Simulation summary

Bi4As2S3 in Pnma was studied in r2SCAN+rVV10, where its crystal density equals 7.17 g/cm3, its energy above the convex hull of competing phases equals 29 meV per atom and its E_coh equals 3.08 eV per atom.

Within r2SCAN, orthorhombic Bi2Sr2O7 in Imma is found to have a crystal density of 7.02 g/cm3, an energy above the convex hull of competing phases of -57 meV per atom and an E_coh of 4.40 eV per atom.

Within r2SCAN+rVV10, monoclinic GeSe2 in C2/m (NSP calculation) is found to have a crystal density of 4.79 g/cm3 and an E_coh of 3.43 eV per atom. Experimentally, GeSe2 (amorphous) has a density of 4.22 g/cm³. Experimentally, GeSe2 (phase not stated) has a cohesive energy of 3.14 eV per atom (heats of formation).

Within r2SCAN+rVV10, triclinic GeV2S7 in P-1 is found to have a crystal density of 3.10 g/cm3, an energy above the convex hull of competing phases of 31 meV per atom and an E_coh of 4.28 eV per atom.

Na3PbTi2(CN2)6 in P-31m was studied in r2SCAN, where its crystal density equals 3.34 g/cm3, its energy above the convex hull of competing phases equals 70 meV per atom and its E_coh equals 5.39 eV per atom.

InNb3O6 in Immm was studied in r2SCAN, where its crystal density equals 6.46 g/cm3, its energy above the convex hull of competing phases equals 127 meV per atom, its E_coh equals 6.26 eV per atom and its DOS(E_F) equals 0.22 per eV per atom.

Within r2SCAN+U, triclinic TiZrAu2O5 in P1 is found to have a crystal density of 8.17 g/cm3, an energy above the convex hull of competing phases of 71 meV per atom and a DOS(E_F) of 0.09 per eV per atom.

monoclinic SnTiFeO6 in P21 was studied in r2SCAN+U+rVV10, where its crystal density equals 5.16 g/cm3 and its energy above the convex hull of competing phases equals 81 meV per atom.

Within r2SCAN, NiZn2Al in P21/m is found to have a crystal density of 6.60 g/cm3, an energy above the convex hull of competing phases of 38 meV per atom, an E_coh of 3.12 eV per atom and a DOS(E_F) of 0.26 per eV per atom.

LuCuO3 in P21/c was studied in r2SCAN+U, where its crystal density equals 8.02 g/cm3.

Within r2SCAN+rVV10, tetragonal CdBi2O2F4 in I4mm is found to have a crystal density of 7.85 g/cm3, an energy above the convex hull of competing phases of 77 meV per atom and an E_coh of 3.85 eV per atom.

hexagonal AlMn3Ti2 in P63/mmc was studied in PBEsol, where its crystal density equals 6.21 g/cm3, its energy above the convex hull of competing phases equals 9 meV per atom and its DOS(E_F) equals 0.70 per eV per atom.

hexagonal SnMn3Ti3Ge2 in P-62m was studied in r2SCAN, where its crystal density equals 6.43 g/cm3, its E_coh equals 4.30 eV per atom and its DOS(E_F) equals 0.305 per eV per atom.

cubic Co8Mn4Ge3P in Pm-3m was studied in r2SCAN, where its crystal density equals 8.44 g/cm3, its energy above the convex hull of competing phases equals 136 meV per atom, its E_coh equals 4.30 eV per atom and its DOS(E_F) equals 0.39 per eV per atom.

Within r2SCAN, monoclinic TiHf2O6 in C2/c is found to have a crystal density of 8.50 g/cm3 and an E_coh of 7.42 eV per atom.

Within r2SCAN+U, cubic Cu3CaO4 in Pm-3n is found to have a crystal density of 5.71 g/cm3 and an energy above the convex hull of competing phases of -10 meV per atom.